Ba3IrC3N3 (P63/m), (0001) surface, 11.4 Å film by r²SCAN -> electron affinity 1.56 eV
Ti6RuAlC4 (P-6m2), neutral Ru-on-Ti antisite (site 1 of 3), 48-atom cell, from the pure elements by r²SCAN -> formation energy 1.25 eV